DFT results

According to SevenNet-l3i5 (machine-learned potential), Rh3Cu3Ni2 (R-3m) has a cell volume per atom of 13 Å^3/atom.
According to GFN1-xTB (tight binding), Ga2AlP3 (C222_1) has a cell volume per atom of 22 Å^3/atom.
According to GFN1-xTB (tight binding), Ga3ScO6 (Cm) has a cell volume per atom of 10 Å^3/atom.
At the PBE level, Ge5Si (Imm2) shows a cell volume per atom of 23 Å^3/atom.
According to PET-OMAD-S+D3(BJ) (machine-learned potential), YSc2N3 (P-3m1) (+1.6% strain applied along the [1-100] axis) has a cell volume per atom of 12 Å^3/atom.
At the PBE level, Y3Ni6Si2 (Im-3m) shows a cell volume per atom of 15 Å^3/atom.
At the SevenNet-l3i5 (machine-learned potential) level, Pr3ZnC (Pm-3m) shows a cell volume per atom of 27 Å^3/atom.
According to PET-OMat-S (machine-learned potential), CoAg3 (Pmm2) (-3% strain applied along the [100] axis) has a cell volume per atom of 16 Å^3/atom.